NaLiThS3 in P21/m / r²SCAN / enthalpy of formation: -1.87 eV per atom
monoclinic C17H17ClIN3O in Cc, No. 9 / r²SCAN+SOC / valence-band spin splitting Δv: 22 meV / valence-band linear Rashba/Dresselhaus spin-splitting coefficient: 0.11 eV Å / conduction band spin-splitting energy: 0.00 meV
tetragonal AgVF6 in P42/mcm, No. 132 / r²SCAN / calculated direct band gap: 1.33 eV
monoclinic C9H18S2Te in P21, No. 4 / r²SCAN+rVV10 / tellurium electric field gradient (Vzz): -83.2 ×10²¹ V/m² / tellurium electric field gradient (EFG) asymmetry parameter: 0.47